Computed values

With hybrid DFT (HSE06), we obtain for barium hafnium tantalum oxide (Ba3HfTa4O15) (#7) a theoretical energy band gap of 3.87 eV.